Calculated properties

Compound	Symmetry	Method	Remark	Total magnetic moment per atom [μ_B/atom]
NiO2	Fd-3m	r2SCANh	-	0.0
BiBaK	P63/mmc	r2SCAN	-	0.0
SnEr2S5	Imm2	r2SCAN	4f moments left out	0.0
Nb3TeBr3Cl4	P3m1	r2SCAN+rVV10	-	0.0
CoS	P63mc	r2SCAN	-	0.0
MnZn2F6	I4/m	r2SCAN+U	-	0.0
PtLu2C	Cmcm	r2SCAN+rVV10	-	0.0
AlCeBO5	C2/c	r2SCAN	-	0.0
HfPr3As2F7	P-3	r2SCAN	4f moments left out	0.0
OsPaGe	Pnma	r2SCAN	-	0.0
Ir4B3	Fmm2	r2SCAN	-	0.0
RhCoZnO4	P4122	r2SCAN	-	0.0
Hg3MgTe4	P-43m	r2SCAN+rVV10	-	0.0
MgAs2Te4	R-3m	r2SCAN+rVV10	-	0.0
Nb2NaCS2	P63/mmc	PBEsol	-	0.0
AgMgTmSb2	P3m1	r2SCAN+rVV10	4f moments left out	0.0